First-principles data

| Formula | Symmetry | Case | Method | Remark | Result |
|---|---|---|---|---|---|
| α-cristobalite SiO2(101) with 4.9 single silanols per nm² | - | Zr atom (in C6H18N3Zr; bonded to 3 N, and to 2 O of the surface) of the adsorbed product of the step O-H* + Zr(NMe2)4 → O-Zr(NMe2)3* + HNMe2, coverage 0.61 per nm² | HSE06 ΔSCF on r2SCAN+rVV10 geometries | not checked against measurements; the product may have lower forms; less sure for a transition metal in a compound | core-level Zr 3d5/2 binding-energy shift (relative to Zr bonded to 4 N in gaseous Zr(NMe2)4) 0.96 eV |
| ZnInGaO4 (indium gallium zinc oxide) | R3m, rhombohedral | hydrogen at the oxygen position, site 3a, local environment Ga: 1, Zn: 3, mean bond length at the site 1.98 Å | DFT-r2SCAN | - | Bader charge of the H atom (defect charge +1) -0.49 e |
| a-HfO2 (6.7 OH/nm²) | - | bis(ethylcyclopentadienyl)ruthenium adsorbed on a full inhibitor layer of 3-hexyne (bound by hexyne + H* → C6H11*; 2.5 per nm²), less one molecule per cell,, surface cell area 1.19 nm² | transition-state theory on rev-vdW-DF2//r2SCAN+rVV10 | not checked against measurements; crowded by its periodic images; one patch of a glass that a learned potential made; with estimated vibrations | Arrhenius activation energy of molecular desorption (250 °C) 0.75 eV; log10 of the rate constant of molecular desorption in s⁻¹ (150 °C) 9.3; log10 of the rate constant of molecular desorption in s⁻¹ (250 °C) 11.0; log10 of the rate constant of molecular desorption in s⁻¹ (350 °C) 12.2 |
| *CH3NC(CH3)NCH → *CH3NC(CH3)NC + *H over Ru(10-15) | - | - | r2SCAN+rVV10//rev-vdW-DF2 | the same calculation in rev-vdW-DF2 missed its lab check | activation barrier from the adsorbed reactant 0.37 eV |